Computed values

Hf(NEtMe)4 adsorbed on amorphous SiO2 with 4.1 OH per nm², coverage 0.69 per nm², reacted: HfC12H33N4 (with H from the surface, on O) by HSE06-D3//r2SCAN+rVV10 (remark: the same calculation in r2SCAN+rVV10 missed its lab check; one small patch, and a learned potential made the glass; the surface is metastable, as it has a lower form; other products may be lower) → reactive adsorption energy from the gas (negative if exothermic) -2.69 eV
Ta(NMe2)5 adsorbed on Si(100)-(2×1), with one F on each dimer atom, coverage 0.85 per nm², reacted: split into TaC8H24N4F (with F from the surface, unbound) and C2H6N (on Si), 1 Ta-N bond opened by HSE06-D3//r2SCAN+rVV10 (remark: not checked against measurements; other products may be lower) → reactive adsorption energy from the gas (negative if exothermic) -1.59 eV
adsorbed SOCl2 on amorphous HfO2 at an OH coverage of 6.7 groups per nm², coverage 0.84 per nm², reacted: split into SO2Cl (with O from the surface, on Hf) and Cl (on Hf), 1 S-Cl bond opened by RPBE-D3//r2SCAN+rVV10 (remark: not checked against measurements; one small patch, and a learned potential made the glass; other products may be lower) → reactive adsorption energy from the gas (negative if exothermic) -1.40 eV